With r2SCAN+SOC, we obtain for Na2ThAs2(10-11) (P-3m1) (17.2 Å thin film) an ionization energy of 4.49 eV. Calculations on a substitutional Sb impurity at the Hf site in a sheet of HfZr2S6 (1 out of 4) with r2SCAN meta-GGA yield an ionization energy of 6.25 eV. Calculations on the (100) surface of Fr4TlBr5 (I4) (11.3 Å film) with MS0 yield an ionization energy of 5.43 eV. With HSE12s, we obtain for a 2D slab of ordered InSe0.75S0.25 (P2/m) (1L) (remark: doubtful) an ionization energy of 6.62 eV. Calculations on AuAlS2(1 1 0) (P2/c) (12.6 Å thin film) with HISS yield an ionization energy of 6.86 eV. With r2SCAN meta-GGA, we obtain for a 2D slab of ordered Zr0.5Ti0.5S2 an ionization energy of 6.47 eV. Calculations on InGaTe3(1 0 0) (C2) (6.4 Å thin film) with MS1 yield an ionization energy of 5.47 eV. With r2SCAN+rVV10, we obtain for Ti3Pt2NiGe3(11-20) (P3m1) (8.2 Å thin film) an ionization energy of 4.36 eV. Calculations on Sr2ZnPAs(1 0 0) (P2_1/m) (21.1 Å thin film) with r2SCAN+rVV10 yield an ionization energy of 3.17 eV. With HSE03, we obtain for a sheet of W2S3Se (Pc) (2 layers) (remark: doubtful) an ionization energy of 5.11 eV. With TM, we obtain for the (100) surface of Cs2CdGeTe4 (I-42m) (18.0 Å film) an ionization energy of 5.15 eV. Calculations on the (100) surface of YMoN3 (Ama2) (3.7 Å film) with HSE06 hybrid DFT yield an ionization energy of 4.96 eV. With mBEEF, we obtain for MgHg4SeTe4(0 1 0) (Imm2) (9.1 Å thin film) (remark: doubtful: the cells may differ in a second way, such as a distortion that only some of them made, so their differences needn't come from the stated change) an ionization energy of 5.42 eV. Calculations on Ag2AlBSe4(1 0 0) (I-4) (14.4 Å thin film) with PBEsol+D3(BJ) yield an ionization energy of 5.55 eV. With r2SCAN meta-GGA, we obtain for Sc3GaAlN5(0 1 0) (Imm2) (8.8 Å thin film) an ionization energy of 4.13 eV. Calculations on a 2D slab of hafnium pentatelluride with DFT (PBEsol) yield an ionization energy of 4.69 eV. Calculations on CsAg3Se2(1 0 0) (C2/m) (15.2 Å thin film) with r2SCAN+rVV10 yield an ionization energy of 3.93 eV. Calculations on Mg3Hf2TiN6(1 0 0) (C2/m) (19.8 Å thin film) with HSE06 hybrid DFT yield an ionization energy of 4.40 eV. With MS1, we obtain for the (010) surface of InGaBP3 (Cm) (9.1 Å film) an ionization energy of 5.47 eV. Calculations on SrTaF7(0 1 0) (P2_1/m) (7.2 Å thin film) with r2SCAN+rVV10+SOC yield an ionization energy of 9.82 eV. Calculations on a 2D slab of gold monoiodide (C2/m) (2-layer) with MS0 yield an ionization energy of 4.79 eV. Calculations on scandium orthotantalate(0 0 1) (P2_1) (5.1 Å thin film) with DFT (PBEsol) yield an ionization energy of 4.60 eV. Calculations on a thin film exposing the (110) face of lead hexafluorozirconate (approximately 9 Å thick) with WC yield an ionization energy of 8.48 eV. Calculations on the (11-20) surface of InGa3P3As (R3m) (9.9 Å film) with MS0 yield an ionization energy of 5.30 eV.